TiSe2 in #205
functional: DFT-LDA
remark: doubtful: it includes the strain energy of another functional's geometry
energy relative to the 1T phase: 289.7 meV atom⁻¹

VS2 in Pa-3
functional: OFR2
remark: doubtful: it includes the strain energy of another functional's geometry
energy relative to the 1T phase: 171.8 meV atom⁻¹